First-principles data

| Formula | System | Method | Remark | Energy change on moving the defect from bulk NiAl to the boundary (negative if energetically favourable) [eV] |
|---|---|---|---|---|
| diffusion of the Al self-interstitial along the coincidence interface of NiAl(110) with Si-terminated 3C-SiC(111) | matched at 10:14 surface cells, rotated by 10.9°, SiC strained by 1.4% and -0.6% | DFT (PBEsol) | the same calculation in r2SCAN missed its lab check; an idealized interface; the defect's lowest form includes an antisite, and might come apart | -3.74 |
| diffusion of the Ni self-interstitial along the coincidence interface of NiAl(110) with bcc Ta(110) | matched at 2:3 surface cells, rotated by 0°, Ta strained by 0.1% and 0.1% | r2SCAN meta-GGA | this method missed its lab check; an idealized interface | -3.14 |
| diffusion of the Ni self-interstitial along the Σ9 (221)[1-10] symmetric tilt grain boundary in CsCl-type NiAl | - | r2SCAN meta-GGA | not checked against measurements | -4.02 |